When Mo2Ta3W2 (Fmmm) is calculated with PBEsol+DMFT, the largest screened d-shell local moment in the paramagnetic phase is 0.082 μ_B, the largest instantaneous d-shell moment m_inst is 1.735 μ_B and the mass enhancement m*/m is 1.023.

When CuNb2Ti (P4mm) is calculated with PBEsol+DMFT, the largest screened d-shell local moment in the paramagnetic phase is 0.157 μ_B, the largest instantaneous d-shell moment m_inst is 1.769 μ_B and the mass enhancement m*/m is 1.134.

When Co3Mo2Si4 (010) (Imm2) (11.6 Å slab) is calculated with PBEsol+DMFT, the largest screened d-shell local moment in the paramagnetic phase is 0.164 μ_B, the largest instantaneous d-shell moment m_inst is 1.823 μ_B and the mass enhancement m*/m is 1.194.

When Ni3V2 (001) (Cmcm) (4.1 Å slab) is calculated with PBEsol+DMFT, the largest screened d-shell local moment in the paramagnetic phase is 0.822 μ_B, the largest instantaneous d-shell moment m_inst is 2.124 μ_B and the mass enhancement m*/m is 1.745.

We ran PBEsol+DMFT on a neutral vacancy on the Ni sublattice in Fe2MnNi (I4/mmm) (calculated in a cell of 36 atoms) and found that its largest screened d-shell local moment in the paramagnetic phase is 2.114 μ_B and its largest instantaneous d-shell moment m_inst is 2.810 μ_B.

We ran PBEsol+DMFT on RuV2 (11-20) (P-3m1) (10.3 Å slab) and found that its largest screened d-shell local moment in the paramagnetic phase is 0.443 μ_B, its largest instantaneous d-shell moment m_inst is 2.011 μ_B and its mass enhancement m*/m is 1.338.

We ran PBEsol+DMFT on AlNiY2 (P4/mmm) and found that its largest screened d-shell local moment in the paramagnetic phase is 0.115 μ_B, its largest instantaneous d-shell moment m_inst is 1.026 μ_B and its mass enhancement m*/m is 1.155.

We ran PBEsol+DMFT on P substituting for B in Co21Ga2B6 (Fm-3m) (1 in 6) and found that its largest screened d-shell local moment in the paramagnetic phase is 0.752 μ_B and its largest instantaneous d-shell moment m_inst is 1.646 μ_B.